First-principles data

When a film of BaSiN2(010) (Cmce) on BiNbO4(010) (Pnna) is calculated with r2SCAN+rVV10, the W_sep is 1.05 J m-2, the shortest interatomic distance across the interface is 2.17 Å and the interface dipole is -1.75 eV.

When a film of Pt3Ge(211) (I4/mcm) on BaNb4O6(100) (P4/mmm) is calculated with r2SCAN+rVV10, the W_sep is 3.35 J m-2, the shortest interatomic distance across the interface is 2.51 Å and the work function difference (Pt3Ge minus BaNb4O6) is 1.91 eV.

We ran r2SCAN+rVV10 on a film of MgTe(10-10) (P63mc) on MgBr2(0001) (P-3m1) and found that its W_sep is 0.13 J m-2, its shortest interatomic distance across the interface is 3.66 Å and its interface dipole is 0.19 eV.

We ran r2SCAN+rVV10 on P63/mmc Lu(10-10) on R3m BaTiO3(11-20) (remark: this method failed a lab check: work of separation) and found that its W_sep is 2.57 J m-2.

When a film of Bi2Te3(0001) (R-3m) on BaAl2O4(0001) (P6322) is calculated with r2SCAN+rVV10, the W_sep is 0.35 J m-2, the shortest interatomic distance across the interface is 3.04 Å and the interface dipole is -0.32 eV.

We ran r2SCAN+rVV10 on a film of LaNbO4(110) (C2/c) on CaSO4(001) (Cmcm) and found that its W_sep is 0.75 J m-2, its shortest interatomic distance across the interface is 2.37 Å and its interface dipole is -1.51 eV.

When a film of Bi(0001) (R-3m) on LaZn(111) (Pm-3m) is calculated with r2SCAN+rVV10, the W_sep is 1.82 J m-2, the shortest interatomic distance across the interface is 2.68 Å and the work function difference (Bi minus LaZn) is 1.69 eV.

When a film of SrH2(100) (Pnma) on K2PtS2(011) (Immm) is calculated with r2SCAN+rVV10, the W_sep is 0.39 J m-2, the shortest interatomic distance across the interface is 2.65 Å and the interface dipole is 1.12 eV.